## a single Ti adatom at an A step (with a square microfacet) of Al(111)
transition-state theory on RPBE with r²SCAN+rVV10's prefactor results
remark: the same calculation in r2SCAN+rVV10 missed its lab check on barriers; the adatom is metastable, as it's lower once it enters or rearranges the surface
rate per path of descending the step by a hop (25 °C): 0.0077 s⁻¹
rate per path of descending the step by a hop (100 °C): 7.0 s⁻¹
rate per path of descending the step by a hop (250 °C): 16000 s⁻¹
rate per path of descending the step by a hop (400 °C): 1.2e+06 s⁻¹

## a single In adatom at a close-packed step of Nb(110)
transition-state theory on PBEsol results
remark: the same calculation in r2SCAN+rVV10 missed its lab check on barriers
rate per path of descending the step by a hop (25 °C): 180 s⁻¹
rate per path of descending the step by a hop (100 °C): 18000 s⁻¹
rate per path of descending the step by a hop (250 °C): 3.5e+06 s⁻¹
rate per path of descending the step by a hop (400 °C): 6.6e+07 s⁻¹